Simulation summary

Formula & Symmetry & observed & Functional & Electron-phonon resistivity at 300 K [μΩ·cm] \\
\hline
Rb & Im-3m & resistivity = 12.5 μΩ cm (bcc, 293 K) & DFT-r2SCAN & 4.9 \\
CaAl4 & I4/mmm & - & DFT-r2SCAN & 23.0 \\
Ta4C3 & R3m & TaC0.75 (alloy, γ, Fm-3m): resistivity = 110.8 μΩ cm & DFT-r2SCAN & 64.0 \\
L21 AlNbCo2 & - & - & DFT-PBEsol & 32.0 \\
tetragonal Al3Ru2 & I4/mmm & - & DFT-r2SCAN & 8.4 \\
hexagonal PtSmP & P-6m2 & - & DFT-r2SCAN & 36.0 \\
trigonal Zr4Sb2AsP & P-3m1 & - & PBEsol + spin-orbit coupling & 37.0 \\
orthorhombic Pd5SrGe2 & Immm & - & DFT-r2SCAN & 23.0 \\
tetragonal Zn12Er & I4/mmm & - & DFT-r2SCAN & 10.0 \\
orthorhombic Y8Si11 & Imm2 & - & DFT-r2SCAN & 57.0 \\
orthorhombic Ga4NiEr & Cmcm & - & DFT-r2SCAN & 21.0 \\
MnB & Cmcm & MnB (Pnma): resistivity = 57 μΩ cm (293 K) & DFT-PBEsol & 19.0 \\
CsCl-type MgLa & - & - & DFT-r2SCAN & 59.0 \\
orthorhombic IrCo5 & Amm2 & - & DFT-PBEsol & 19.0 \\
tetragonal Pd3RhSc4 & P4/mmm & - & DFT-r2SCAN & 11.0 \\
C16 NiZr2 & I4/mcm & - & DFT-r2SCAN & 88.0 \\